ordered Sn0.5Si0.5Se2 (space group F-43m) by PBEsol (remark: doubtful: it includes the strain energy of another functional's geometry) → E_form 0.3 eV per atom